DFT results

MgCd2Zn5O8 (Pm) | HSE06 (remark: doubtful: it includes the strain energy of another functional's geometry) | energy of mixing from Mg3Zn5O8 and Cd3Zn5O8 in the Pm structure: -7.072 meV/atom